DFT results

Crystal & Symmetry & System & Functional & Result \\
\hline
Au1 Ga2 & - & (111) slab, about 10 Å thick, with In for the outermost Ga & PBEsol & density of electronic states g(E) within roughly 0.2 eV on either side of the Fermi level 0.435 states/eV per atom \\
Al1 Ga3 P1 Sb3 & P3m1 & (11$\bar{2}$0) slab, 4.2 Å film & r²SCAN & electron affinity 3.74 eV \\